Simulation summary

Pt4SiP (R-3m, #166) by r2SCAN meta-GGA → density 15.00 g/cm³, average distance from each atom to its closest neighbor 2.467 Å, cell parameter a 4.033 Å, c lattice constant 19.79 Å, average first-shell bond length around the Pt site 2.633 Å
antiperovskite Co3MgC (Pm-3m, #221) by WC → net magnetization 0.17 μB/atom
Cu2SiSe2Te (Imm2, #44) by r2SCAN meta-GGA → density 5.444 g/cm³, average distance from each atom to its closest neighbor 2.369 Å, cell parameter a 4.007 Å, unit-cell parameter b 11.74 Å, c lattice constant 5.716 Å, average nearest-neighbor distance at the 4-coordinate Si site 2.438 Å
Na2LiWO3F3 (R3) by GGA-PBEsol → average volume per atom 12.5 Å³/atom